First-principles data

## free-standing (011) slab of polar orthorhombic (Pca21) ZrO<sub>2</sub> with 8 cation layers, polar axis c, at -3% biaxial strain, bare
r2SCAN+rVV10 results
remark: not checked against measurements; it may have no barrier to the lower form; only metastable
spacing between cation layers 1 and 2 (counted from the polarization's positive face): 1.937 Å
spacing between cation layers 2 and 3 (counted from the polarization's positive face): 1.802 Å
spacing between cation layers 3 and 4 (counted from the polarization's positive face): 1.816 Å
spacing between cation layers 4 and 5 (counted from the polarization's positive face): 1.890 Å
spacing between cation layers 5 and 6 (counted from the polarization's positive face): 1.793 Å
spacing between cation layers 6 and 7 (counted from the polarization's positive face): 2.006 Å

## a free-standing (010) film of 5 cation layers cut from monoclinic (P21/c) HfO2, bare
r2SCAN+rVV10 results
remark: not checked against measurements
spacing between cation layers 1 and 2 (counted from the surface, mean of both faces): 2.375 Å
spacing between cation layers 2 and 3 (counted from the surface, mean of both faces): 2.615 Å

## free-standing (100) slab of tetragonal (P42/nmc) Hf<sub>0.5</sub>Zr<sub>0.5</sub>O<sub>2</sub> with 8 cation layers, indexed on a 3.6 × 3.6 × 5.2 Å cell, Hf and Zr in alternate planes, bare
r2SCAN+rVV10 results
remark: not checked against measurements; it may have no barrier to the lower form; only metastable
spacing between cation layers 1 and 2 (counted from the surface, mean of both faces): 1.514 Å
spacing between cation layers 2 and 3 (counted from the surface, mean of both faces): 1.948 Å
spacing between cation layers 3 and 4 (counted from the surface, mean of both faces): 1.744 Å
spacing between cation layers 4 and 5 (counted from the surface, mean of both faces): 1.831 Å

## a free-standing (100) film of 6 cation layers cut from α-PbO2-type (Pbcn) GeO2, indexed on a 4.3 × 5.3 × 4.8 Å cell, with 3 H2O taken up on each face per 25 Å² cell
r2SCAN+rVV10 results
remark: not checked against measurements; some molecules are loosely bound and turn easily; sensitive to the arrangement of H
spacing between cation layers 1 and 2 (counted from the face with the higher vacuum level): 2.164 Å
spacing between cation layers 2 and 3 (counted from the face with the higher vacuum level): 2.151 Å
spacing between cation layers 3 and 4 (counted from the face with the higher vacuum level): 2.153 Å
spacing between cation layers 4 and 5 (counted from the face with the higher vacuum level): 2.151 Å
spacing between cation layers 5 and 6 (counted from the face with the higher vacuum level): 2.163 Å